Calculated properties

Compound; Space group; Theory; Remark; Formation energy referenced to the Cmc21 phases of KNaPdS2 and KNaCuS2 [meV/atom]
monoclinic K2Na2CuPdS4; #8; HSE06; doubtful: it includes the strain energy of another functional's geometry; 1.314